Ti-Mn-Co-Sn compound TiMnCo4Sn2 [P4/mmm], 1:1 superlattice by WC -> net spin moment 0.86 μ_B/atom
LiLuPdGe (lithium lutetium palladium germanide) [F-43m] by HSE06 -> direction-averaged hole mass mh (harmonic mean) 0.178 m_e
B2 MgLi [Pm-3m] by r2SCAN -> average volume per atom 20.2 Å^3/atom
MnRuAs4 (manganese ruthenium arsenide) [P2/m] by PET-OMat-S (machine-learned potential) -> heat of formation -0.27 eV/atom